crystal & symmetry & case & theory & remark & result \\
\hline
gas-phase dissociative ionization e⁻ + YCl2(SMe) → YCl(SMe)⁺ + Cl + 2 e⁻ & - & - & ωB97M-V//ωB97X-D3(BJ) & not checked against measurements & thermodynamic threshold (T = 0 K) 11.54 eV \\
co-substituted Si_Al–C_N pair at the 180° (101̄0) DW in wurtzite-phase AlN & - & IDB*, zigzag orientation, q = 0, defect components at r1 = (0.333, 0.667, 0) and r2 = (-0.333, 0.333, 0) (non-polar parent cell), wall cross-section 93 Å² per defect & r2SCAN on r2SCAN+rVV10 geometries & not checked against measurements & E_bind (defect–wall, positive when attractive) 0.054 eV; abs(ΔE) between the two domains 0.000 eV \\
the reactant complex of the gas-phase protolysis TaBr5 + CH3OH → Ta(CH3O)Br4 + HBr & - & singlet & ωB97X-D3(BJ) & - & separation of the hydrogen and bromine atoms between which the reaction forms a bond 2.57 Å; Mayer bond order of the new H–Br bond made by the reaction 0.02 \\
loss of one H atom from adsorbed CH₃NH to the Ir(111) surface, leaving CH₃N* and H* & - & - & harmonic transition-state theory on optB88-vdW//rev-vdW-DF2 & the same calculation in rev-vdW-DF2 missed its lab check on barriers & decadic logarithm of the forward rate coefficient in s⁻¹ at 200 °C 4.5; decadic logarithm of the forward rate coefficient in s⁻¹ at 300 °C 6.1; decadic logarithm of the forward rate coefficient in s⁻¹ at 400 °C 7.2; log10 of the backward rate constant in site⁻¹ s⁻¹ at 300 °C and unit coverages 1.0 \\
wurtzite GaN with Sc on 41.7% of the cation sites & - & (0001) film at +1% biaxial strain, one quasi-random Ga28Sc20N48 cell, single domain & DFT-PBEsol & not checked against measurements & 33 component of the piezoelectric stress tensor e 2.41 C/m2; 31 component of the piezoelectric stress tensor e -0.53 C/m2; 15 component of the piezoelectric stress tensor e -0.18 C/m2; substrate-clamped piezoelectric coefficient (e31,f) -2.31 C/m2 \\
α-quartz SiO2 & P3221 & interstitial Zn, in the lowest form on its migration path & hybrid DFT (HSE06) & not checked against measurements & lowest principal value of the force dipole tensor at defect charge q = +2, Fermi level at the top of the valence band (positive when it dilates the crystal) -1.3 eV; median eigenvalue of Pij for q = +2 and EF = Ev (positive = lattice expansion) -0.1 eV; highest principal component of the elastic dipole tensor, P_max (charge state +2, Fermi level at the valence band maximum, positive for expansion of the host) 3.4 eV \\
amorphous InGaZnO₄ cooled from the melt at 3 K/ps & - & O atom (bonded to 1 In and 2 Ga; 3.23 Å from the defect) at interstitial H (charge +1; as a hydroxyl; nearest metals Ga at 2.5 Å, Zn at 2.7 Å, Zn at 2.7 Å, In at 2.8 Å and Zn at 2.8 Å) & LAK on r2SCAN geometries & such values missed their lab check; a learned potential made the glass & ¹⁷O NMR quadrupolar coupling parameter C_Q 3.80 MHz \\
surface-bound CH₃C on the (111) facet of copper & - & periodic surface cell of 0.9 square nanometres & RPBE//rev-vdW-DF2 & at best metastable in rev-vdW-DF2 & average formation energy per adsorbate with respect to CH₄ and H₂ gases, 10.0 adsorbates/nm² 4.18 eV; average formation energy per adsorbate with respect to CH₄ and H₂ gases, 11.1 adsorbates/nm² 4.52 eV \\
the gas-phase dissociative electron attachment e⁻ + GeH3(NEtMe) → GeH2(NEtMe)⁻ + H & - & - & PBE0-D3(BJ)//ωB97X-D3(BJ) & not checked against measurements & thermodynamic threshold (T = 0 K) 1.75 eV \\
free-standing (0001) film of 4 cation layers cut from hexagonal (P-3m1) La2O3 & - & hkl for a 3.9 × 3.9 × 6.1 Å cell, ε_biax = +2%, bare & HSE06 on r2SCAN+rVV10 geometries & not checked against measurements; the k-mesh can miss a band edge & ionisation energy (mean of both faces) 6.06 eV; electron affinity referenced to the mean vacuum level of the two surfaces 1.05 eV; calculated VBM–CBM gap (counting any surface states) 5.01 eV \\
OH-terminated amorphous HfO₂ (6.7 OH nm⁻²) & - & inhibitor layer of butyl(dimethylamino)dimethylsilane (bound by SiMe2(nBu)(NMe2) + H* → SiC6H15* + C2H7N), 1.19 nm² surface unit cell, packing density 0.8 molecules/nm² & r2SCAN+rVV10 & one patch of a glass that a learned potential made & E_HOMO − E_vac of the slab -5.74 eV; lowest unoccupied eigenvalue of the slab, aligned to the vacuum level -1.45 eV \\
AlN, layered hexagonal, buckling suppressed by constraint, Gd dopant on 8.33% of cation sites & - & no applied stress, one SQS realization with cell contents Al₄₄Gd₄N₄₈ & r2SCAN+rVV10 & not checked against measurements & ΔE vs. wurtzite (B4) 234.5 meV per formula unit \\
SiO₂ with an underlying Si₃N₄ layer & - & N atom (bonded to 3 Si at 1.71 to 1.76 Å; 1.8 Å from the defect's centre; 2.2 Å into the amorphous Si3N4 from the interface) at a Si dangling bond (backed by two N and one O) (charge +1; 1.9 Å into the amorphous Si3N4 from the interface) in a stack & HSE06 ΔSCF & atoms' shifts narrowly missed their lab check; one small model of the interface & N 1s CLS vs. the same atom with the defect absent 1.21 eV \\
gaseous triphenylbismuth (BiPh3) & - & C atom (bonded to H and 2 C; the 3rd highest in binding energy of 3 such; one of 6 alike), free molecule & r2SCAN+rVV10 & - & bond length d(C-H) 1.08 Å; bonded C–C distance 1.39 Å \\
a-Si₃N₄ with 4.3 NH₂/nm² and 4.3 NH/nm² & - & Si2Cl6 adsorbed, A = 1.16 nm², P = 10 Pa & transition-state theory on optB88-vdW//r2SCAN+rVV10 & not checked against measurements; includes a surface proton's move; one patch of a glass that a learned potential made; the slab has a lower form & log10 of the equilibrium fractional coverage by the intact molecule at 250 °C, ignoring reactions -3.1 \\
gas-phase electron-impact dissociative ionization CH₂FBr + e⁻ → Br⁺ + CH₂F + 2e⁻ & - & - & r2SCAN-D4//ωB97X-D3(BJ) & - & thermodynamic threshold (T = 0 K) 14.66 eV \\
thermal ALD of CoSi on Co/Si-terminated CoSi(100) from Co(acac)2, then SiH2Cl2 & - & doses: 10 Pa for 2 s then 100 Pa for 10 s, with 5 s purges, acac: acetylacetonate & a mean-field microkinetic model on optB88-vdW//rev-vdW-DF2 (worse than guessing on published processes) & this model missed its lab check; growth from the precursor alone may be false; the model has no sink for the precursor's carbon, so any that stays limits growth; some by-products' volatility is assumed; no growth of CoSi, with solid SiO2 favoured; that may be false, as this functional puts deposition too far uphill & net growth per cycle of cobalt at a deposition temperature of 200 °C 0.00 atoms/nm²; net growth per cycle of silicon at a deposition temperature of 200 °C 0.00 atoms/nm² \\
aqueous-phase [Co(CO₃)(H₂O)₄] & - & distorted octahedral, quartet, ligand bound by 2 O; ligand, in any protonation state: carbonate & ωB97M-V/SMD//B3LYP-D4 with no outer waters & - & HOMO energy -8.821 eV; LUMO eigenvalue (state may have diffuse character) 0.504 eV; ΔG_solv (implicit solvent) -355.3 kJ/mol; electric dipole moment (μ) 25.47 D \\
C₂H₄ + H channel of gas-phase C₂H₅ dissociation & - & parent molecule: ethyl radical & CCSD(T)//ωB97X-D3(BJ) & not checked against measurements & 0 K bond dissociation energy 1.50 eV \\
β-gallium(III) oxide & C2/m & gallium vacancy adjacent to silicon substituting for gallium, -2 charge state, on the gallium site with 4 oxygen neighbors between 1.84 and 1.87 Å & DFT (r2SCAN) & - & average Bader charge of 2 O atoms 1.7 Å from the defect center -1.43 e; average Bader charge of 2 O atoms 1.8 Å from the defect center -1.39 e; average Bader charge of 2 O atoms 1.9 Å from the defect center -1.39 e; average Bader charge of 4 Ga atoms 2.8 Å from the defect center 1.97 e; average Bader charge of 3 Ga atoms 3.3 Å from the defect center 1.92 e; average Bader charge of 2 O atoms 3.8 Å from the defect center -1.27 e \\
extra Mo atom on the Se side of free-standing Janus monolayer MoSSe in the 2H phase & - & - & r2SCAN+rVV10 & the same atoms are lower as another defect; not checked against measurements & binding energy of the free neutral atom to the sheet (positive if bound) 0.89 eV \\
Zr–Zr pair (neutral atoms, isolated) & - & lowest-lying state found, central collision (b = 0), energy in the centre-of-mass frame & scalar-relativistic Hartree-Fock & not checked against measurements & turning-point distance for a collision energy of 3 eV 1.926 Å; turning-point distance for a collision energy of 10 eV 1.674 Å; turning-point distance for a collision energy of 30 eV 1.436 Å; turning-point distance for a collision energy of 100 eV 1.161 Å; turning-point distance for a collision energy of 300 eV 0.912 Å; turning-point distance for a collision energy of 1000 eV 0.653 Å \\
monoclinic zirconium dioxide & P2₁/c & silver substituting for zirconium & hybrid DFT (HSE06) & - & q_max (stable charge states) 1 e; lowest charge state that is stable -3 e \\
ZrO₂ (polar orthorhombic, Pca2_1) co-doped with Gd on 6.25% and Sc on 6.25% of cation sites, with charge-compensating vacancies on 3.12% of the O sublattice & - & fully relaxed, one Zr₂₈Gd₂Sc₂O₆₂ SQS, uniform shift-across (SA) switching path through Pbcm, O passing through the cation planes & DFT (LDA) & not checked against measurements; a more distorted form of the stress-free polar phase is lower & energy barrier for polarization reversal 136.5 meV per formula unit; E_reversed − E_initial (dopants fixed in place) -4.0 meV per formula unit; c-axis spontaneous polarization, half the polarization change on switching 71.4 μC cm⁻² \\
heavily doped InAs (F-43m) with 3.7% substitution of In by Zn ([Zn] = 6.6×10²⁰ cm⁻³) & - & periodic doping, neutral charge state, lattice vectors held at pristine r2SCAN+rVV10 values, SOC off & HSE06 on r2SCAN geometries & this method missed its lab check & increase in the optical absorption threshold energy 0.399 eV; m*h,opt 0.458 m_0; ħω_p 1.41 eV \\
aqueous cleavage of the Si-H bond of Si-H at a corner of a ten-atom cage cut from silicon and capped with H, as on a (111) face (a cluster model of silicon) by HF2⁻ & - & 3 added explicit waters, c(etchant) = 1 mol/L, along the associative path & ωB97M-V/SMD//B3LYP-D4 & this method missed its lab check & gas-phase electronic term ΔE‡_gas of the Gibbs energy of activation at 25 °C 9.3 kJ/mol; continuum solvation contribution to the Gibbs energy of activation at 25 °C 67.2 kJ/mol; ZPE part of the Gibbs barrier (25 °C) -3.8 kJ/mol; thermal enthalpy term in the activation free energy at 25 °C 4.1 kJ/mol; −TΔS‡ at 25 °C 46.7 kJ/mol \\
gas-phase ion-pair formation e⁻ + GeMe2Br → GeMeBr⁺ + CH3⁻ + e⁻ & - & - & PBE0-D3(BJ)//ωB97X-D3(BJ) & not checked against measurements & thermodynamic threshold (T = 0 K) 10.39 eV \\
first transition state in the aqueous cleavage of the Si-O bond of Si(OH)3-OTi(OH)3 (a cluster model of a silicate of Ti) by H3PO4 & - & 3 further explicit waters, etchant at 1 mol/L, associative path; at this point: Si-O forms & B3LYP-D4/C-PCM & - & Si–O(leaving group) distance 1.647 Å; imaginary frequency magnitude 139 cm⁻¹; Si-O distance (forming bond) 2.225 Å; attack angle relative to the bond to the leaving group 85 deg \\
one In atom on free-standing graphene with a divacancy whose 4 rim atoms each carry one H & - & - & rev-vdW-DF2 on r2SCAN+rVV10 geometries & not checked against measurements & activation energy for penetration of the sheet from the site where it lands 3.42 eV \\
2H-WSe2 & P63/mmc & interstitial Cl & r2SCAN+rVV10 with HSE06 band edges & a lower state may be missing & q_max (stable charge states) 1 e; lowest charge state that is stable -1 e \\
the reaction SiH2OC(CH3)(CHC(CH3)(O))* → acac* + SiH2* on Rh(211) & - & acac: acetylacetonate & harmonic transition-state theory on r2SCAN+rVV10//rev-vdW-DF2 & the same calculation in rev-vdW-DF2 missed its lab check on barriers; the barrier may be too low, as DFT didn't follow the whole path; the slab's lower magnetic state isn't used & decadic logarithm of the forward rate coefficient in s⁻¹ at 200 °C 3.6; decadic logarithm of the forward rate coefficient in s⁻¹ at 300 °C 5.5; decadic logarithm of the forward rate coefficient in s⁻¹ at 400 °C 6.8; log10 of the backward rate constant in site⁻¹ s⁻¹ at 300 °C and unit coverages 5.3 \\
Hf(C₃H₂O₄)(OH)₄²⁻ ion in water solution & - & octahedral, singlet, ligand bound by 2 carboxyl O; ligand, in any protonation state: malonate & B3LYP-D4/C-PCM with 12 explicit outer waters & - & mean Hf–O_carboxyl distance 2.175 Å; average Hf–O(hydroxide) bond length 2.080 Å; hydrogen-bond number NHB (donor: solute, acceptor: outer waters) 2; count of accepted hydrogen bonds from outer-sphere water 10 \\